Computed values

* BaMnAs$_{2}$O$_{8}$ in #12: PBEsol (remark: not the ground state) θ$_{D}$ from the mean sound velocity 408.2 K
* RuAg$_{6}$Ir$_{2}$ in #71: SevenNet-l3i5 (machine-learned potential) θ$_{D}$ from the mean sound velocity 180.3 K